formula; space group; system; method; remark; highest phonon wavenumber at q = 0 (without LO–TO splitting) [cm-1]
PbGe8Si3; P3m1; 1 GPa; PET-OMAD-S (machine-learned potential); without LO-TO splitting; 384
Hf2CSn MAX phase; -; +6.75% shear, axes [1-100] and [0001]; PBEsol; without LO-TO splitting; 624
CsKIn2O2; Cm; -; PBEsol; without LO-TO splitting; 378
Ba3P2O2Se6; P-3m1; -; r2SCAN; without LO-TO splitting; 1082